Computed values

formula	case	theory	remark	shortest O-Si bond distance [Å]	largest bonded O–Si distance [Å]	surface–adsorbate O–Zr bond length [Å]
dehydrated amorphous SiO2 surface exposing strained silicon atoms and bearing 1.4 free OH groups per square nanometer	surface O atom (bonded to 2 Si, and to Zr of the adsorbate; 0.6 Å below the adsorbate-free surface's top heavy atom) beside intact adsorbed ZrCp(NMe2)3, surface coverage 0.69 nm⁻²	r2SCAN+rVV10	one small patch, and a learned potential made the glass; the surface is metastable, as it has a lower form; partly dissociated, with a bond stretched by over 18%; at best metastable, as a reacted form is lower	1.69	1.93	2.07